Calculated properties

compound & space group & system & method & remark & result & experiment \\
\hline
chalcopyrite CuGaTe$_2$ & - & lithium substituting for copper (LiCu), 1/8 substitution & DFT-HSE06 & doubtful: it includes the strain energy of another functional's geometry & substitution energy E$_{sub}$ -1.23 eV & - \\
cubic GaMo$_6$Si & Pm$\bar{3}$ & - & DFT-PBEsol & - & DOS near E$_F$ (about ±0.4 eV) 0.464 states/eV per atom & - \\
monoclinic Al$_5$CoNiTi$_4$ & Pm & - & MACE-MPA-0 (machine-learned potential) & - & B$_0$ 119 GPa & - \\
monoclinic Au$_4$Y & C2/m & (001) face, thickness t = 9.4 Å & DFT-PBEsol & - & E$_{vac}$ − E$_F$ 4.87 eV & - \\
tetragonal AsIn & P4$_2$/mnm & (001) face, thickness t = 6.5 Å & HSEsol & - & theoretical direct band gap 0.731 eV & bulk AsIn (F-43m): band gap 0.35 eV (298 K) \\
rhombohedral AlCoLa$_2$O$_6$ & R$\bar{3}$ & (11$\bar{2}$0) face, thickness t = 5.4 Å & DFT-PBEsol & - & largest local spin magnetic moment μ$_{spin}$ 1.488 μ_B & - \\
hexagonal Al$_3$CoSn$_2$Y$_3$ & P$\bar{6}$2m & (10$\bar{1}$0) face, thickness t = 6.2 Å & DFT (LDA) & - & E$_{vac}$ − E$_F$ 3.92 eV & - \\
monoclinic Cl$_2$CsFHg & P2$_1$/m & sulfur substituting for fluorine (SF), 1/6 substitution & r2SCAN+D4 & - & net μ$_{spin}$ per cell 1 μ_B; largest local spin magnetic moment μ$_{spin}$ 0.549 μ_B & - \\